First-principles data

HfZr4Hg (space group P4/mmm) by DFT (PBEsol) (remark: without LO-TO splitting) => highest zone-center phonon frequency 185 cm-1